Computed values

formula	case	method	remark	¹³⁹La Fermi contact hyperfine coupling [MHz]	lanthanum-139 axial hyperfine parameter b (with A∥ = a + 2b) [MHz]
hexagonal La$_{2}$O$_{3}$	substitutional Al impurity at the La site, charge -1, spin 1/2, about Cs symmetry, nucleus: La with 7 O at 2.34 to 2.88 Å, 3.74 Å from the atom with the most spin	PBEsol on HSE06 geometries	hardly checked against measurements for such a metal; the cell is far too small for this state; the orbital term is left out, and may be large; the isotropic part lacks core polarization	35.2	5.97